DFT results

| crystal | system | theory | remark | energy change on dissociation at 0 K [eV] |
|---|---|---|---|---|
| the gas-phase dissociation BCl3(PMe3)⁻ (in loosely held pieces) → BCl2(PMe3) + Cl⁻ | - | ωB97M-V//ωB97X-D3(BJ) | not checked against measurements; the ion is at best metastable; a dipole-bound anion wouldn't show in this basis | 0.58 |
| gas-phase dissociation MoO2Cl2(NHMe2)⁺ (in loosely held pieces) → MoO2Cl2⁺ + HNMe2 | - | ωB97M-V//ωB97X-D3(BJ) | not checked against measurements | 4.00 |
| gas-phase dissociation ZnMe(SiMe3)⁺ → ZnMe + SiMe3⁺ | - | ωB97M-V//ωB97X-D3(BJ) | not checked against measurements | 1.28 |
| gas-phase dissociation Rh(acac)(C4H6)⁺ → Rh(C4H6) + acac⁺ (rearranged) | acac: acetylacetonato, ligand: butadiene | ωB97M-V//ωB97X-D3(BJ) | not checked against measurements | 5.34 |